First-principles data

compound & space group & system & functional & result \\
\hline
BaRh$_{2}$Al$_{2}$ & I4/mmm & wavelength: 633, thickness: 10 & DFT-PBEsol & metric chroma (C*) 4; fraction of incident solar radiation absorbed by a flat surface 37 %; light transmittance τ$_{v}$ of a layer of thickness 10 nm under daylight illumination 23 %; bandwidth of hyperbolic dispersion 0.00 eV; difference in %R between polarizations (λ = 633 nm) 4 points \\
MgIrAl$_{2}$ & Cmcm & wavelength: 532, thickness: 10 & DFT-PBEsol & metric chroma (C*) 9; fraction of incident solar radiation absorbed by a flat surface 36 %; light transmittance τ$_{v}$ of a layer of thickness 10 nm under daylight illumination 33 %; bandwidth of hyperbolic dispersion 0.00 eV; difference in %R between polarizations (λ = 532 nm) 21 points \\
CaNiGeH & P4/nmm & wavelength: 633, thickness: 10 & DFT-PBEsol & metric chroma (C*) 10; fraction of incident solar radiation absorbed by a flat surface 49 %; luminous transmittance T$_{lum}$ at a film thickness of 10 nm 46 %; bandwidth of hyperbolic dispersion 0.49 eV \\
Ti2B3 & Cmcm & wavelength: 450, thickness: 10 & DFT-PBEsol & metric chroma (C*) 2; fraction of incident solar radiation absorbed by a flat surface 46 %; light transmittance τ$_{v}$ of a layer of thickness 10 nm under daylight illumination 21 %; bandwidth of hyperbolic dispersion 0.00 eV; difference in %R between polarizations (λ = 450 nm) 4 points \\
Ca$_{2}$MgCd$_{3}$ & P6$_{3}$/mmc & wavelength: 300, thickness: 10 & DFT-PBEsol & metric chroma (C*) 18; fraction of incident solar radiation absorbed by a flat surface 24 %; luminous transmittance T$_{lum}$ at a film thickness of 10 nm 45 %; bandwidth of hyperbolic dispersion 0.00 eV \\
Nb$_{6}$PdSn & Pm-3 & wavelength: 633, thickness: 10 & DFT-r2SCAN & metric chroma (C*) 5; fraction of incident solar radiation absorbed by a flat surface 33 %; light transmittance τ$_{v}$ of a layer of thickness 10 nm under daylight illumination 14 %; bandwidth of hyperbolic dispersion 0.00 eV; difference in %R between polarizations (λ = 633 nm) 0 points; volume-normalized absorption cross-section of a small spherical particle in water, averaged over λ = 400–700 nm 11.0 μm² per μm³ \\
TiRh$_{7}$ & Fm-3m & wavelength: 800, thickness: 10 & DFT-PBEsol & metric chroma (C*) 3; fraction of incident solar radiation absorbed by a flat surface 22 %; luminous transmittance T$_{lum}$ at a film thickness of 10 nm 11 %; bandwidth of hyperbolic dispersion 0.00 eV \\
Sc$_{2}$Hf$_{3}$Ti$_{7}$N$_{12}$ & P-3m1 & - & DFT-r2SCAN & metric chroma (C*) 44; lightness in CIE L*a*b* colour space 82; red–green coordinate a* 5; b* value 44; lowest plasma energy ħω_p over all polarisations 3.91 eV; fraction of incident solar radiation absorbed by a flat surface 28 % \\